Calculated properties

According to r2SCAN, ZrGa2Sr3O8 (#164) has an average QTAIM atomic volume of Sr of 17.3 Å3, an average QTAIM atomic volume of Ga of 8.7 Å3, an average QTAIM atomic volume of Zr of 9.6 Å3 and an average QTAIM atomic volume of O of 15.4 Å3.

According to r2SCAN, Ag2Y3Si4 (#12) has an average QTAIM atomic volume of Y of 15.9 Å3, an average QTAIM atomic volume of Ag of 22.7 Å3 and an average QTAIM atomic volume of Si of 22.1 Å3.

At the r2SCAN level, Nb3Ta2B6 (#65) shows an average QTAIM atomic volume of Ta of 13.1 Å3, an average QTAIM atomic volume of Nb of 12.2 Å3 and an average QTAIM atomic volume of B of 9.2 Å3.

According to r2SCAN, Y2Pd3Cu2 (C2/m) has an average QTAIM atomic volume of Y of 14.9 Å3, an average QTAIM atomic volume of Pd of 21.4 Å3 and an average QTAIM atomic volume of Cu of 15.6 Å3.

At the r2SCAN level, CuPd9Hf2 (#123) shows an average QTAIM atomic volume of Hf of 12.2 Å3, an average QTAIM atomic volume of Pd of 16.4 Å3 and an average QTAIM atomic volume of Cu of 12.0 Å3.

At the r2SCAN level, Au2Pd5V (#139) shows an average QTAIM atomic volume of V of 10.0 Å3, an average QTAIM atomic volume of Pd of 15.6 Å3 and an average QTAIM atomic volume of Au of 17.4 Å3.

At the r2SCAN level, Ag3AlF6 (P21/c) shows an average QTAIM atomic volume of Ag of 18.1 Å3, an average QTAIM atomic volume of Al of 3.0 Å3 and an average QTAIM atomic volume of F of 12.5 Å3.

At the r2SCAN level, antifluorite SnMg2 (#225) shows an average QTAIM atomic volume of Mg of 8.2 Å3 and an average QTAIM atomic volume of Sn of 60.9 Å3.